Simulation summary

1. the reaction MoO(NH)Cl2* → MoONCl2* + H* on Mo/N-terminated β-Mo2N(001): harmonic transition-state theory on rev-vdW-DF2 (remark: this method missed its lab check on barriers) log10(k_f/s⁻¹) at 200 °C 1.9, log10(k_f/s⁻¹) at 300 °C 3.8, log10(k_f/s⁻¹) at 400 °C 5.2, lg(k_rev/s⁻¹) at 300 °C, site-normalised, unit coverages 3.4